{"formula": "amorphous In-Ga-Zn oxide (In:Ga:Zn = 4:1:1)", "case": "O atom (bonded to 1 In, 1 Ga and 2 Zn; 3.27 Å from the defect) at an O vacancy (charge 0; the missing O was bonded to 3 In; nearest metals In at 1.7 Å, In at 2.1 Å, In at 2.5 Å, In at 3.1 Å and In at 3.1 Å)", "xc": "HSE06 on r2SCAN geometries", "remark": "such values missed their lab check; a learned potential made the glass; it may ionize in a larger cell", "quadrupole coupling C_Q of ¹⁷O [MHz]": 2.18}
{"formula": "amorphous Ga-Zn oxide (Ga:Zn = 5:1)", "case": "O atom (bonded to 2 Ga and 1 Zn; 3.68 Å from the defect) at interstitial H (charge +1; as a hydroxyl; nearest metals Ga at 2.4 Å, Ga at 2.4 Å, Ga at 2.4 Å, Ga at 2.5 Å and Ga at 2.9 Å)", "xc": "HSE06 on r2SCAN geometries", "remark": "such values missed their lab check; a learned potential made the glass", "quadrupole coupling C_Q of ¹⁷O [MHz]": 5.78}
{"formula": "a-InGaO (In:Ga = 2:1)", "case": "O atom (bonded to 4 In; 3.54 Å from the defect) at interstitial H (charge -1; as a hydroxyl; nearest metals In at 2.8 Å, In at 2.8 Å, In at 3.0 Å, In at 3.0 Å and In at 3.2 Å)", "xc": "HSE06 on r2SCAN geometries", "remark": "such values missed their lab check; a learned potential made the glass; metals trap two of the electrons, and in HSE06 such forms are almost never as stable as charge +1; includes a lasting rearrangement of the glass", "quadrupole coupling C_Q of ¹⁷O [MHz]": 2.01}
{"formula": "a-InZnO (In:Zn = 5:1)", "case": "O atom (bonded to 2 In and 1 Zn; to 3 In and 1 Zn without the defect; 3.43 Å from the defect) at an O vacancy holding one H (charge -1; as H on metal; the missing O was bonded to 4 In; nearest metals In at 2.0 Å, In at 2.2 Å, In at 2.3 Å, In at 2.4 Å and Zn at 3.3 Å)", "xc": "HSE06 on r2SCAN geometries", "remark": "such values missed their lab check; a learned potential made the glass; it may ionize in a larger cell; metals trap two of the electrons, and in HSE06 such forms are almost never as stable as charge +1", "quadrupole coupling C_Q of ¹⁷O [MHz]": 4.41}
{"formula": "a-InGaO (In:Ga = 1:2)", "case": "O atom (bonded to 1 In and 2 Ga at 1.85 to 2.11 Å), pristine, quenched model 8", "xc": "HSE06 on r2SCAN geometries", "remark": "such values missed their lab check; a learned potential made the glass", "quadrupole coupling C_Q of ¹⁷O [MHz]": 4.94}
{"formula": "amorphous 10:1:1 indium-gallium-zinc oxide", "case": "O atom (bonded to 2 In and 1 Zn; 2.78 Å from the defect) at an O vacancy holding two H (charge 0; as two H on metals; the missing O was bonded to 2 Ga and 1 Zn; nearest metals Ga at 1.6 Å, Ga at 2.1 Å, Zn at 2.1 Å, Ga at 3.2 Å and In at 3.5 Å)", "xc": "HSE06 on r2SCAN geometries", "remark": "such values missed their lab check; a learned potential made the glass; includes a lasting rearrangement of the glass", "quadrupole coupling C_Q of ¹⁷O [MHz]": 2.75}
{"formula": "amorphous 3:1:2 indium-gallium-zinc oxide", "case": "O atom (bonded to 1 In, 1 Ga and 2 Zn; 3.93 Å from the defect) at interstitial H (charge -1; as a hydroxyl; nearest metals Ga at 2.4 Å, Ga at 2.5 Å, In at 2.6 Å, In at 2.7 Å and Zn at 3.2 Å)", "xc": "LAK on r2SCAN geometries", "remark": "such values missed their lab check; a learned potential made the glass; it may ionize in a larger cell; metals trap two of the electrons, and in HSE06 such forms are almost never as stable as charge +1", "quadrupole coupling C_Q of ¹⁷O [MHz]": -4.31}
{"formula": "amorphous InGaZnO4 (cooled at 3 K/ps)", "case": "O atom (bonded to 2 In and 1 Ga; 3.73 Å from the defect) at an O vacancy (charge +2; the missing O was bonded to 1 Ga and 2 Zn; nearest metals Zn at 2.2 Å, Ga at 2.7 Å, Zn at 2.8 Å, Zn at 3.0 Å and Ga at 3.5 Å)", "xc": "r2SCAN", "remark": "such values missed their lab check; a learned potential made the glass; includes a lasting rearrangement of the glass", "quadrupole coupling C_Q of ¹⁷O [MHz]": 4.49, "field-gradient asymmetry η": 0.53}